With DFT-r2SCAN, we obtain for CrRh4Ga3 [R-3m] an average Bader volume of Cr of 9.9 Å^3, an average Bader volume of Rh of 16.5 Å^3 and an average Bader volume of Ga of 11.0 Å^3.

Calculations on Sr2PdCu4Si3 [P-4m2] with DFT-r2SCAN yield an average Bader volume of Sr of 17.2 Å^3, an average Bader volume of Pd of 20.0 Å^3, an average Bader volume of Cu of 15.5 Å^3 and an average Bader volume of Si of 19.5 Å^3.

Calculations on Ag2Zn [I4/mmm, tetragonal] with DFT-r2SCAN yield an average Bader volume of Ag of 17.6 Å^3 and an average Bader volume of Zn of 13.0 Å^3.

With DFT-r2SCAN, we obtain for LaBi7Ti6O24 [P1, triclinic] an average Bader volume of La of 16.9 Å^3, an average Bader volume of Bi of 18.0 Å^3, an average Bader volume of Ti of 7.0 Å^3 and an average Bader volume of O of 12.7 Å^3.

Calculations on TlBaMnBr5 [C2/c] with r2SCAN+U+rVV10 yield an average Bader volume of Tl of 35.4 Å^3, an average Bader volume of Ba of 28.6 Å^3, an average Bader volume of Mn of 15.3 Å^3 and an average Bader volume of Br of 44.0 Å^3.

Calculations on AuSnGeAs [R3m, rhombohedral] with r2SCAN+rVV10 yield an average Bader volume of Au of 28.6 Å^3, an average Bader volume of Sn of 25.1 Å^3, an average Bader volume of Ge of 19.8 Å^3 and an average Bader volume of As of 27.4 Å^3.

Calculations on SrLaPt2In4 [Amm2, orthorhombic] with DFT-r2SCAN yield an average Bader volume of Sr of 18.9 Å^3, an average Bader volume of La of 23.6 Å^3, an average Bader volume of Pt of 27.3 Å^3 and an average Bader volume of In of 24.0 Å^3.

Calculations on KLi3B4O8 [R-3, rhombohedral] with DFT-r2SCAN yield an average Bader volume of K of 19.1 Å^3, an average Bader volume of Li of 3.2 Å^3, an average Bader volume of B of 1.4 Å^3 and an average Bader volume of O of 15.6 Å^3.

With DFT-r2SCAN, we obtain for LaPdAu [P-62m, hexagonal] an average Bader volume of La of 20.9 Å^3, an average Bader volume of Pd of 21.4 Å^3 and an average Bader volume of Au of 25.2 Å^3.

With DFT-r2SCAN, we obtain for FrZnF3 [Pm-3m, cubic] an average Bader volume of Fr of 29.8 Å^3, an average Bader volume of Zn of 9.4 Å^3 and an average Bader volume of F of 13.0 Å^3.

Calculations on BaCrF6 [C2/m, monoclinic] with r2SCAN+U yield an average Bader volume of Ba of 22.8 Å^3, an average Bader volume of Cr of 6.3 Å^3 and an average Bader volume of F of 13.7 Å^3.

Calculations on Ba2AgAu3Ga4 [P-4m2, tetragonal] with DFT-r2SCAN yield an average Bader volume of Ba of 25.6 Å^3, an average Bader volume of Ag of 22.6 Å^3, an average Bader volume of Au of 27.7 Å^3 and an average Bader volume of Ga of 18.0 Å^3.

With r2SCAN+rVV10, we obtain for BaCaN [P3m1] an average Bader volume of Ba of 33.4 Å^3, an average Bader volume of Ca of 31.1 Å^3 and an average Bader volume of N of 21.4 Å^3.

Calculations on La3ZnIn2 [P4/mmm, tetragonal] with DFT-r2SCAN yield an average Bader volume of La of 26.1 Å^3, an average Bader volume of Zn of 27.2 Å^3 and an average Bader volume of In of 35.6 Å^3.

With DFT-r2SCAN, we obtain for Rb4AgZn3F12 [Im-3m] an average Bader volume of Rb of 22.4 Å^3, an average Bader volume of Ag of 14.5 Å^3, an average Bader volume of Zn of 8.5 Å^3 and an average Bader volume of F of 13.5 Å^3.

Calculations on CaPd2Au10 [Fmmm, orthorhombic] with DFT-r2SCAN yield an average Bader volume of Ca of 14.0 Å^3, an average Bader volume of Pd of 15.8 Å^3 and an average Bader volume of Au of 19.7 Å^3.